First-principles data

compound  space group  system  theory  ΔE_sub [eV]
ScPt6Zn  P4/mmm, No. 123  Mg-on-Zn substitution (Mg_{Zn}), sublattice concentration 1/4  BEEF-vdW  -0.96
chalcopyrite MgSiP2  -  Ru-on-Mg substitution (Ru_{Mg}), sublattice concentration 1/10  PBEsol  2.32